First-principles data

indium monophosphide, pair made of a phosphorus vacancy and magnesium substituting for indium, charge +1, spin 1/2, about C3v symmetry, nucleus: P with 4 In at 2.52 to 2.59 Å, 2.52 Å from the atom with the most spin, mean of 6 alike; HSE06 hybrid DFT (remark: this charge is never the stable one); net spin within the atom's Voronoi cell: 0.017 electrons; net s-electron spin within the atom's projector augmented-wave sphere: 0.001 electrons; l = 1 component of the spin population in the atom's PAW sphere: 0.007 electrons; d contribution to the site's PAW-sphere spin magnetisation: 0.001 electrons
tungsten hemicarbide (P-31m, #162), nitrogen trapped by the tungsten vacancy, N adjacent to 5 W and 2 C, including the cost of creating the W vacancy, relative to gas-phase N2 and pure tungsten; r2SCAN meta-GGA (remark: not checked against measurements); dissolution energy neglecting zero-point vibrations: 1.35 eV; heat of solution with zero-point correction: 1.38 eV